Calculated properties

The V(O)-F(O) associate in A-lanthanum oxide (charge -2, spin 3/2, on the O site with 6 La at a mean 2.73 Å and the O site with 4 La at a mean 2.39 Å, about Cs symmetry, nucleus: La with 5 O at 2.35 to 3.02 Å and 1 F at 2.91 Å, with the most spin, mean of 2 alike) was studied in r2SCAN on HSE06 geometries (remark: the ground state is unsure), where its spin density integrated over the atom's Voronoi cell equals 0.390 electrons.
Within r2SCAN on HSE06 geometries, the N(O)-Al(Si) associate in sinoite (disilicon dinitride oxide) (charge 0, spin 1, about C1 symmetry, nucleus: Si with 4 N at 1.69 to 1.75 Å, 1.75 Å from the atom with the most spin) is found to have a spin density integrated over the atom's Voronoi cell of -0.011 electrons.
Within r2SCAN on HSE06 geometries, Cu(Hf) in hafnon (hafnium silicate) (charge +1, spin 2, about C1 symmetry, nucleus: O with 1 Si at 1.63 Å, 1 Cu at 1.97 Å and 1 Hf at 2.28 Å, 1.97 Å from the atom with the most spin) (remark: a lower, rearranged state exists) is found to have a spin density integrated over the atom's Voronoi cell of 0.143 electrons.
Within HSE06, Ti(i) in GaAs (gallium arsenide) (charge +2, spin 1, about C3v symmetry, nucleus: Ga with 4 As at 2.44 to 2.49 Å, 4.7 Å from the atom with the most spin, mean of 6 alike) is found to have a spin density integrated over the atom's Voronoi cell of 0.004 electrons, a s-projected spin magnetization within the atom's PAW sphere of 0.001 electrons and a Np↑ − Np↓ in the atom's PAW sphere of 0.002 electrons.
Within r2SCAN on HSE06 geometries, Hf(Ga) in GaP (gallium phosphide) (charge -1, spin 1, about C3v symmetry, nucleus: P with 4 Ga at 2.35 to 2.36 Å, 5.98 Å from the atom with the most spin, mean of 6 alike) is found to have a spin density integrated over the atom's Voronoi cell of 0.011 electrons.
The N(O)-F(O) associate in MgO (magnesium oxide) (charge +1, spin 1/2, about C2 symmetry, nucleus: F with 6 Mg at 2.17 to 2.25 Å, part of the defect, 2.98 Å from the atom with the most spin) was studied in r2SCAN on HSE06 geometries, where its spin density integrated over the atom's Voronoi cell equals -0.002 electrons.
The C(i)-Si(C) associate in 4H-silicon carbide (4H polytype, charge +1, spin 1/2, on the quasi-cubic site of C, about Cs symmetry, nucleus: Si with 4 C at 1.80 to 1.89 Å, 1.8 Å from the atom with the most spin) was studied in HSE06 (remark: this charge is never the stable one), where its spin density integrated over the atom's Voronoi cell equals 0.001 electrons, its s-projected spin magnetization within the atom's PAW sphere equals -0.003 electrons, its Np↑ − Np↓ in the atom's PAW sphere equals -0.008 electrons and its integrated d spin density inside the atomic PAW sphere equals 0.006 electrons.
The W(Hf)-La(Hf) associate in monoclinic hafnium oxide (space group P2_1/c) (charge 0, spin 1/2, about C1 symmetry, nucleus: W with 7 O at 1.92 to 2.23 Å, part of the defect and with the most spin) was studied in HSE06, where its spin density integrated over the atom's Voronoi cell equals 0.744 electrons, its s-projected spin magnetization within the atom's PAW sphere equals 0.040 electrons, its Np↑ − Np↓ in the atom's PAW sphere equals 0.003 electrons, its integrated d spin density inside the atomic PAW sphere equals 0.726 electrons and its Nf↑ − Nf↓ in the atom's PAW sphere equals 0.001 electrons.
Al on Zr's site next to N on O's site in HfZrO4 (space group Pc) (polar orthorhombic phase, Hf and Zr in alternate (001) planes, charge -1, spin 1/2, on the O site with 1 Hf and 2 Zr at a mean 2.11 Å, about C1 symmetry, nucleus: Hf with 6 O at 2.02 to 2.32 Å and 1 N at 2.22 Å, 2.22 Å from the atom with the most spin) was studied in r2SCAN on HSE06 geometries, where its spin density integrated over the atom's Voronoi cell equals -0.005 electrons.
Within PBEsol on HSE06 geometries, the Zn(Sn)-Sb(Sn) associate in tetragonal rutile tin dioxide (charge 0, spin 1/2, about Cs symmetry, nucleus: Sn with 6 O at 2.01 to 2.08 Å, 4.69 Å from the atom with the most spin) is found to have a spin density integrated over the atom's Voronoi cell of -0.001 electrons.
Within PBEsol on HSE06 geometries, the Li(i)-Au(Si) associate in Si (silicon) (charge +1, spin 3/2, about C3v symmetry, nucleus: Si with 4 Si at 2.34 to 2.35 Å, 6.08 Å from the atom with the most spin, mean of 3 alike) (remark: the ground state is unsure) is found to have a spin density integrated over the atom's Voronoi cell of 0.031 electrons.
Within PBEsol on HSE06 geometries, Cu(Ge) in rutile germanium dioxide (space group P4_2/mnm) (charge +1, spin 2, about C2v symmetry, nucleus: Cu with 6 O at 1.90 to 1.98 Å, part of the defect and with the most spin) (remark: not a gapped ground state in this method) is found to have a spin density integrated over the atom's Voronoi cell of 0.989 electrons.
Within HSE06, Co(Zr) in m-zirconia (charge +2, spin 5/2, about C1 symmetry, nucleus: Co with 6 O at 1.73 to 2.18 Å, part of the defect and with the most spin) (remark: a lower, rearranged state exists; the ground state is unsure) is found to have a spin density integrated over the atom's Voronoi cell of 2.567 electrons, a s-projected spin magnetization within the atom's PAW sphere of 0.016 electrons, a Np↑ − Np↓ in the atom's PAW sphere of 0.015 electrons and an integrated d spin density inside the atomic PAW sphere of 2.503 electrons.
P on In's site next to Si on In's site in zinc-blende InP (space group F-43m) (charge +2, spin 1/2, about Cs symmetry, nucleus: Si with 4 P at 2.28 to 2.30 Å, part of the defect, 2.28 Å from the atom with the most spin) was studied in HSE06, where its spin density integrated over the atom's Voronoi cell equals 0.046 electrons, its s-projected spin magnetization within the atom's PAW sphere equals 0.002 electrons, its Np↑ − Np↓ in the atom's PAW sphere equals 0.006 electrons and its integrated d spin density inside the atomic PAW sphere equals 0.005 electrons.
Within HSE06, Hg(Al) in AlN (aluminum nitride) (charge +1, spin 1, about Cs symmetry, nucleus: Hg with 4 N at 2.11 to 2.26 Å, part of the defect, 2.26 Å from the atom with the most spin) is found to have a spin density integrated over the atom's Voronoi cell of 0.174 electrons, a s-projected spin magnetization within the atom's PAW sphere of -0.040 electrons, a Np↑ − Np↓ in the atom's PAW sphere of 0.069 electrons and an integrated d spin density inside the atomic PAW sphere of 0.149 electrons.
The P(Si)-Ge(Si) associate in beta-silicon nitride (charge 0, spin 1/2, about C1 symmetry, nucleus: Si with 4 N at 1.72 to 1.74 Å, 5.93 Å from the atom with the most spin) was studied in PBEsol on HSE06 geometries (remark: this charge is never the stable one), where its spin density integrated over the atom's Voronoi cell equals 0.013 electrons.